Computed values

1. Si: silicon with 3 Si added, structure 83c5f8: PBEsol energy difference ΔE with respect to the starting configuration 1.15 eV
2. HfO2: polar orthorhombic HfO2 with 2 H added, in charge state +2, structure dfeda8: PBEsol energy difference ΔE with respect to the starting configuration -0.62 eV